Calculated properties

Calculations on hexagonal Al6Cu7GaO14 in P6_3/m, No. 176 with r²SCAN yield a shear modulus of 85 GPa and a tensile modulus of 221 GPa.
Calculations on orthorhombic AsCu3MoSe3 in Pma2, No. 28 with SCAN yield a total magnetic moment per atom of 0.0 μB/atom.
Calculations on tetragonal Cu2O7ThTi2 in P4_22_12, No. 94 with HSE yield a formation energy of -2.7 eV per atom.
With r²SCAN+rVV10, we obtain for tetragonal Lu2O13Zr5 in I-4m2, No. 119 a total magnetic moment per atom of 0.0 μB/atom.
Calculations on Ba7SiO4(BO3)3Br in P63mc with r²SCAN+rVV10 yield a crystallographic density Dx of 5.31 g/cm^3, a decomposition energy (negative if stable) of 46 meV per atom and a cohesive energy per atom of 6.20 eV per atom.
Calculations on orthorhombic Co2GaSc6 in Immm, No. 71 with r²SCAN yield a bulk modulus B0 of 75 GPa.
Calculations on tetragonal ordered KGa0.5Al0.5Te2 (301) in I-42m, No. 121 with r²SCAN+rVV10 yield a surface formation energy of 0.4 J m⁻².
Calculations on K2CuAs in Cmcm with r²SCAN+rVV10 yield a calculated energy band gap of 1.3 eV.